First-principles data

formula & space group & case & theory & remark & electron affinity (EA) [eV] & experimental value \\
\hline
Bi2Te3 & - & neutral Te vacancy (site 3 of 3) in a sheet, 30-atom cell & r2SCAN+D3(BJ) & - & 4.11 & - \\
orthorhombic AgHS & Aem2 & 2D sheet, 1 layer thick & HSE06+D3 & - & 2.90 & - \\
trigonal HgSSn & P3m1 & (11$\bar{2}$0)-oriented surface, 9.9-Å-thick slab & r2SCAN meta-GGA & - & 3.66 & - \\
ZrO2 & Pca21 & (110) surface, 3.6 Å film & DFT (PBEsol) & - & 2.48 & ZrO2 (phase not stated): electron affinity = 2.07 eV \\
monoclinic AlLiP$_{2}$S$_{6}$ & C2/c & 2D sheet, 1 layer thick & HSEsol & - & 3.26 & - \\
trigonal InS$_{3}$Si & P$\bar{3}$1m & 2D sheet, 3-layer slab & DFT-LDA & - & 4.99 & - \\
chalcopyrite As$_{2}$GaIn & - & (110)-oriented surface, 8.3-Å-thick slab & HSE06 hybrid DFT & - & 3.68 & - \\
hexagonal CaHgO$_{2}$ & P6$_{3}$/mmc & (11$\bar{2}$0)-oriented surface, 3.6-Å-thick slab & DFT-LDA & - & 3.08 & - \\
monoclinic AgCaS$_{3}$Y & P2$_{1}$/m & (100)-oriented surface, 21.9-Å-thick slab & DFT (PBEsol) & - & 4.76 & - \\
rhombohedral HfSe$_{6}$SnZr & R3 & 2D sheet, 1 layer thick & HSE06+D3 & - & 5.56 & - \\
orthorhombic CaMg$_{2}$S$_{3}$ & Immm & (010)-oriented surface, 13.5-Å-thick slab & HISS & - & 1.46 & - \\
tetragonal digallium pentatelluride (Ga$_{2}$Te$_{5}$) & I4/m & (101)-oriented surface, 5.1-Å-thick slab & N12-SX & - & 3.98 & - \\
monoclinic BiO$_{6}$ScSr$_{2}$ & P2$_{1}$/c & (010)-oriented surface, 11.6-Å-thick slab & r2SCAN meta-GGA & - & 4.60 & - \\
Pb3Se2Te & P2/m & (110) surface, 3.8 Å film & HSEsol & - & 3.83 & - \\
rhombohedral GeInSbTe$_{4}$ & R3m & 2D sheet, 1 layer thick & HSE06 hybrid DFT & doubtful & 4.84 & - \\
trigonal As$_{2}$S$_{6}$Sn$_{3}$ & P$\bar{3}$ & (10$\bar{1}$1)-oriented surface, 13.2-Å-thick slab & r2SCAN meta-GGA & - & 3.52 & - \\
tetragonal BiMgRb & P4/nmm & (100)-oriented surface, 12.4-Å-thick slab & r2SCAN meta-GGA & - & 2.71 & - \\
Ga$_{2}$N$_{5}$Sc$_{3}$ & - & slab cut parallel to the (001) plane, film thickness ~8 Å, {110}-oriented with respect to the parent cubic axes & HISS+SOC & - & 2.03 & - \\
trigonal AsBaO$_{6}$Sb & P312 & (11$\bar{2}$0)-oriented surface, 7.7-Å-thick slab & HSE06 hybrid DFT & - & 3.73 & - \\
tetragonal potassium monouranate (K$_{2}$UO$_{4}$) & I4/mmm & (001)-oriented surface, 13.2-Å-thick slab & r2SCAN meta-GGA & - & 1.93 & - \\
orthorhombic Mg$_{3}$SSe$_{2}$ & Immm & (001)-oriented surface, 11.4-Å-thick slab & BEEF-vdW & - & 3.97 & - \\
tetragonal AuCs$_{2}$H$_{5}$ & I4mm & (100)-oriented surface, 12.4-Å-thick slab & DFT (PBEsol) & - & 1.73 & - \\
rhombohedral CdMgTe$_{4}$Zn$_{2}$ & R3m & (11$\bar{2}$0)-oriented surface, 6.6-Å-thick slab & DFT-LDA & - & 3.53 & - \\
orthorhombic BeCl$_{3}$Rb & Cmc2$_{1}$ & (010)-oriented surface, 20.6-Å-thick slab & DFT (PBEsol) & - & 1.68 & - \\